Computed values

* zirconium copper silicide (Zr3Cu4Si4) (space group Immm), r2SCAN-optimized geometry with lattice parameters a < b < c: DFT-HSE06 ballistic-limit conductance per cross-sectional area, current crossing the (001) plane 0.388 ×10¹⁵ S/m², ballistic-limit conductance per cross-sectional area, current crossing the (100) plane 0.338 ×10¹⁵ S/m², ballistic-limit conductance per cross-sectional area, current crossing the (010) plane 0.450 ×10¹⁵ S/m², ballistic-limit conductance per cross-sectional area, current crossing the (110) plane 0.372 ×10¹⁵ S/m², ballistic-limit conductance per cross-sectional area, current crossing the (101) plane 0.339 ×10¹⁵ S/m², ballistic-limit conductance per cross-sectional area, current crossing the (011) plane 0.435 ×10¹⁵ S/m²
* regular Si-N bond near the interface of nitrided SiO2 on 4H-SiC(11-20), 0.8 Å into the 4H-SiC from interface 1, total charge 0, reaction: among the atoms of Si-N + HF, a step that breaks F-H and forms Si-F and N-H: r2SCAN + harmonic transition-state theory (remark: one path at one site in one model; a more direct path may be much lower; only H's modes are counted; no tunnelling; not checked against measurements) hydrogen-to-deuterium isotope effect on the forward reaction rate at 125 °C 2.9, hydrogen-to-deuterium isotope effect on the forward reaction rate at 400 °C 2.1, k_r,H/k_r,D at 125 °C 3.5, k_r,H/k_r,D at 400 °C 2.2
* wurtzite Al0.67Sc0.33N containing 50 at.% gallium relative to total cations, zero stress, single Ga24Sc16Al8N48 SQS, homogeneous polarization switching via the nonpolar h-BN-like phase: DFT-PBEsol (remark: not checked against measurements) switching barrier E_b 158.3 meV per formula unit, energy difference between the reversed and initial states at fixed dopant positions 0.6 meV per formula unit
* amorphous WO3 with 4.1 × 10¹⁴ OH/cm² (model of W native oxide), reaction [C2H3O2]* + Ru(EtCp)2 → EtCp* + [C2H3O2]Ru(EtCp) (Ru(EtCp)2 = bis(ethylcyclopentadienyl)ruthenium) at a full inhibitor layer of acetic acid (bound by AcOH + OH* → C2H3O2* + H2O; 3.4 per nm²), less one molecule per cell,, surface cell area 1.46 nm²: rev-vdW-DF2//r2SCAN+rVV10 (remark: not checked against measurements; a higher saddle may lie on the way; an inhibitor lifts off the surface, over an unknown barrier; from a constrained structure, not a true saddle; may be too low, as electrons probably enter the slab's coarsely sampled conduction band; one patch of a glass that a learned potential made) E_TS relative to the separated reactants 1.58 eV
* ligand-exchange intermediate for Ni(CH2CHCH2)2(g) + AlCl3(g) → Ni(CH2CHCH2)Cl(g) + Al(CH2CHCH2)Cl2(g), singlet, with both the reactant and the product bonds: PBE0-D3(BJ)//ωB97X-D3(BJ) (remark: not checked against measurements) enthalpy relative to the separated reactants at 298 K -111.5 kJ/mol
* hydroxylated m-HfO2(-111) (2.3 terminal OH nm⁻², 2.3 bridging OH nm⁻²), reaction O-H* + ZrCl4 → O-ZrCl3* + HCl (first ligand exchange), 1.31 nm² supercell: HSE06-D3(BJ)//r2SCAN+rVV10 (remark: not checked against measurements) energy change on going from the separated reactants to the separated products -2.02 eV, energy change from separated reactants to products still adsorbed on the surface -2.66 eV, ΔE_des of the gaseous product 0.64 eV
* aqueous complexation reaction [Fe(NH3)4(H2O)2]2+ + NH3 = [Fe(NH3)5(H2O)]2+ + H2O: r2SCAN-D4/SMD//B3LYP-D4 with 12 explicit outer waters (remark: the same calculation in ωB97M-V/SMD missed its lab check; the method's mean absolute error on like measurements is 1.9 log units; a species may have a lower form) log K for binding at 25 °C -0.3
* bare, unpassivated amorphous InGaZnO4, surface Zn atom (bonded to 3 O, and to Cl of the adsorbate; 1.7 Å below the adsorbate-free surface's top heavy atom) beside reacted Si2Cl6 (split into Cl5Si2 (on O and Zn) and Cl (on Ga)), areal coverage of 0.86 per square nanometer: r2SCAN ΔSCF on r2SCAN+rVV10 geometries (remark: its lab check passed, but had no case like this; one small patch, and a learned potential made the glass; its calibration, in a metal, may not carry over; other products may be lower) BE(Zn 2p3/2) relative to E_vac of the surface prior to adsorption (single-line experimental calibration) 1027.66 eV
* NH3* on Cu(111): r2SCAN+rVV10//rev-vdW-DF2 (remark: the same calculation in rev-vdW-DF2 missed its lab check) adsorbate binding energy (negative = attractive) -0.82 eV
* gas-phase dissociative electron attachment e⁻ + SnMe2(tBu) → SnMe(tBu) + CH3⁻: PBE0-D3(BJ)//ωB97X-D3(BJ) (remark: not checked against measurements) thermochemical reaction threshold ΔE(0 K) 1.84 eV
* bare ruthenium(0001), (2,4-dimethylpentadienyl)(ethylcyclopentadienyl)ruthenium adsorbed on a full inhibitor layer of bis(dimethylamino)dimethylsilane (bound by SiMe2(NMe2)2 → SiC6H17N2* + ½ H2; 1.9 per nm²), less one molecule per cell,, 1.57 nm² supercell, gas pressure 10 Pa: transition-state theory on r2SCAN+rVV10 (remark: not checked against measurements; with estimated vibrations) log10 of the equilibrium fractional coverage by the intact molecule at 250 °C, ignoring reactions -2.5
* RhAl (space group Pm-3m): RPBE on rescaled r2SCAN geometries bulk density of states at the Fermi energy 0.254 states/(eV atom)